Mg6CdFeO8 (P4/mmm), +1% biaxial strain in the (001) plane
functional: DFT (PBE)
magnetic moment: 0.25 μB/atom

Al₄N₃Sb (P3m1), at 2 GPa
functional: DFT (r2SCAN)
cell volume per atom: 14.0 A^3/atom